DFT results

Q: What does r2SCAN+rVV10 give for a parallel bilayer of H-WTe2 on ZrS2 with its upper layer shifted 5/12 of the cell's long diagonal from AbC CaC stacking (sites lettered from the bottom, anions in capitals, strained to a common lattice, AbC AbA is at 1/3) (remark: not checked against measurements; rough, as the gap is nearly or fully closed)?
A: The energy relative to AbC AbA stacking is 10.81 meV per unit cell, the interlayer spacing between the facing atomic planes is 3.304 Å and the electrostatic potential step (vacuum above minus below) is 458.4 mV.